DFT results

compound, space group, system, method, remark, result
polar orthorhombic (Pca21) HfO2 with Co on 3.12% of the cation sites and compensating vacancies on 1.56% of the O sites, -, "stress-free, one quasi-random Hf31CoO63 cell, uniform polarization reversal with the polar and spacer layers swapping roles", DFT-PBEsol, not checked against measurements, E_reversed − E_initial (dopants fixed in place) 19.7 meV per formula unit; P_sp (half the switching charge along c) 51.4 μC cm⁻²
GaHCl⁻(g) → GaH⁻(g) + Cl(g), -, -, ωB97M-V//ωB97X-D3(BJ), not checked against measurements, dissociation energy at 0 K 4.81 eV
wz-GaN with a cation-site Y concentration of 50%, -, "stress-free, one quasi-random Ga24Y24N48 cell", DFT-PBEsol, not checked against measurements, c-axis longitudinal acoustic velocity with piezoelectric stiffening 5.99 km/s
TiCp(OMe)3 adsorbed on bare Cu(111), -, "coverage 1.14 per nm², intact", r2SCAN+rVV10, -, net atoms-in-molecules (Bader) charge on the adsorbate -0.11 e; work function change upon adsorption -1.39 eV
Mo(NH2)Br3* → Mo(HBr)(NH)Br2* on the Mo/N-terminated β-Mo2N(001) surface, -, -, harmonic transition-state theory on r2SCAN+rVV10//rev-vdW-DF2, the same calculation in rev-vdW-DF2 missed its lab check on barriers; may include the slab's own magnetism, log10 k_f(200 °C) in s⁻¹ -20.4; log10 k_f(300 °C) in s⁻¹ -14.3; log10 k_f(400 °C) in s⁻¹ -10.1
gaseous Al(C2H5)Cl2, -, 10 Pa in 100 Pa of N2, unimolecular rate theory on CCSD(T)//PBE0-D3(BJ), the same calculation in ωB97M-V missed its lab check on main-group rates, "log10 of the summed rate of all one-step unimolecular decomposition pathways in s⁻¹ at 100 °C -10.1; log10 of the summed rate of all one-step unimolecular decomposition pathways in s⁻¹ at 200 °C -5.3; log10 of the summed rate of all one-step unimolecular decomposition pathways in s⁻¹ at 300 °C -2.2; log10 of the summed rate of all one-step unimolecular decomposition pathways in s⁻¹ at 400 °C 0.0; thermal decomposition temperature, defined by k = 0.01 s⁻¹ for total one-step unimolecular decomposition 305 °C"
non-crystalline In–Ga–Zn oxide with [In]:[Ga]:[Zn] = 2:1:1, -, "O atom (bonded to 2 In and 2 Zn at 2.00 to 2.44 Å), defect-free, quenched sample 6", LAK on r2SCAN geometries, such values missed their lab check; a learned potential made the glass, oxygen-17 quadrupolar coupling C_Q 3.16 MHz
"a-InGaZnO4 (low density, 4.75 g/cc)", -, "Zn atom (bonded to 4 O; 2.88 Å from the defect) at an O vacancy (charge +2; the missing O was bonded to 1 In, 1 Ga and 1 Zn; nearest metals In at 2.3 Å, Zn at 2.4 Å, Ga at 2.7 Å, Zn at 2.9 Å and Zn at 3.5 Å)", DFT (r2SCAN), "not checked against measurements; a learned potential made the glass; includes a lasting rearrangement of the glass; without the cell's charged background, about 0.2 eV higher per unit of positive charge; with the core hole its sign may differ", initial-state chemical shift of the Zn 1s binding energy from its mean in the defect-free film 0.34 eV; initial-state Zn 1s core-level binding energy shift relative to the same atom in the defect-free structure 0.30 eV
a-HfSiO4, -, "reaction Hf-O + H2 → Hf-H + H-O of one molecule with one Hf-O bond, at one 2.06 Å bond picked as typical, with the attacked Hf bonded to 6 O, and the leaving O to 3 Hf at angles of 111° and 115° to the bond", r2SCAN on r2SCAN+rVV10 geometries, "barely checked against measurements; a learned potential made the glass; other bonds change too; probably about 0.2 eV too low, to judge by coupled cluster on molecules; the search is unsure in glasses with a metal; the attacked bond doesn't fully break", E_TS (vs. free gas + empty glass) 1.75 eV; reaction barrier measured from the molecule's most stable state beside the bond 1.67 eV
the reaction Ti(N(CH3)2)2Cl* → Ti(N(CH3)2)Cl* + N(CH3)2* on Si-terminated C49-TiSi2(021) (axes a < c < b), -, -, rev-vdW-DF2, -, "d(Ti–N) at the transition state for the bond being cleaved 2.88 angstrom; absolute value of the transition-state imaginary frequency, frozen slab 54 cm-1; Q_ads^TS (Bader, net) -0.61 e; ZPE correction to the forward barrier -0.03 eV"
amorphous SiO2 film surface with an areal OH density of 4.1/nm², -, "reaction O-[C5H13O2Si]* + RuCp2 → O-Ru(C5H5)* + [C5H13O2Si]C5H5 (RuCp2 = bis(cyclopentadienyl)ruthenium) at a full inhibitor layer of trimethoxy(propyl)silane (bound by Si(nPr)(OMe)3 + H* → SiC5H13O2* + CH4O; 2.8 per nm²), 1.45 nm² cell", optB88-vdW//r2SCAN+rVV10, "not checked against measurements; from a constrained structure, not a true saddle; one patch of a glass that a learned potential made; the slab has a lower form", ΔE_TS (vs. separated reactants) 4.52 eV; barrier height measured from the adsorbed state 5.22 eV
Al, "Fm-3m, No. 225", "pair of substitutional Cu and Ti atoms on the Al sublattice, 108-site supercell", DFT (r2SCAN), -, distance between the copper and titanium atoms in the most energetically favorable arrangement found 4.85 angstrom